DFT results

one H2O molecule + free-standing holey graphene (six-atom ring vacancy, 6 rim atoms each decorated with a single H), at the transition state for passing through
functional: r2SCAN+rVV10
7th highest normal-mode frequency of the guest in the harmonic, frozen-sheet approximation: 323 cm^-1
8th highest normal-mode frequency of the guest in the harmonic, frozen-sheet approximation: 247 cm^-1
imaginary wavenumber along the reaction path (frozen sheet): 148 cm^-1